formula & space group & case & theory & result & measured \\
\hline
cubic BaSnO$_{3}$ & Pm$\bar{3}$m, no. 221 & - & rigid-ion Morse (force field) & bulk modulus B$_{0}$ 154 GPa & bulk modulus 146 GPa (cubic, ceramic) \\
Cd3Ga2SnO8 & Cm & +2% biaxial strain in the (100) plane, other dimensions held & GGA-PBE & CBM effective mass 0.12 m_0 & - \\
cubic sodium tungsten bronze (NaWO$_{3}$) & - & - & GGA-PBE & ΔE$_{f}$ -2.18 eV/atom & - \\
2H-SnS2 & P-3m1 & +1% uniaxial strain along [1-100] & GW (G₀W₀@PBE) & calculated min. direct gap 2.474 eV & unstrained SnS2 (CdI2 type, P-3m1): smallest direct gap 2.88 eV (single crystal, forbidden direct transitions, optical absorption) \\
Ti$_{2}$NbTa$_{2}$C$_{5}$ & R3m, no. 160 & pressurized to 1.5 GPa & r²SCAN & lattice parameter a 3.124 Å; lattice parameter c 38.17 Å; density 9.428 g/cm3; mean NN distance 2.200 Å; shortest center-to-vertex distance in the Ta coordination polyhedron 2.205 Å; d$_{max}$ from Ta to its first coordination shell 2.227 Å & - \\
Ge$_{2}$GaSbTe$_{5}$ & Cm, no. 8 & - & PET-OMat-S (machine-learned potential) & ΔE$_{f}$ -0.10 eV/atom & - \\
TaPd$_{5}$ & F$\bar{4}$3m, no. 216 & fixed HfPd$_{5}$ cell & GGA-PBE & mean NN distance 2.746 Å; mean bond length between the Ta site and its 16 nearest neighbours 3.080 Å & - \\
Ti$_{4}$IrNi$_{3}$Si$_{4}$ & Pm, no. 6 & - & GGA-PBEsol & atomic volume 13.2 A^3/atom & - \\
Ga$_{5}$InN$_{6}$ & R3, no. 146 & - & GGA-PBEsol & atomic volume 12.0 A^3/atom & - \\
monoclinic Nb$_{6}$C$_{5}$ & - & +4.5% (010) biaxial strain & GGA-PBE & near-Fermi-level density of states (DOS, window half-width ≈ 0.4 eV) 0.355 states/eV per atom & - \\
CoNiSi$_{4}$ & R$\bar{3}$m, no. 166 & - & GGA-PBEsol & near-Fermi-level density of states (DOS, window half-width ≈ 0.2 eV) 0.179 states/eV per atom & - \\
InAlP2 & P-4m2 & - & GGA-PBE & atomic volume 23.4 A^3/atom & - \\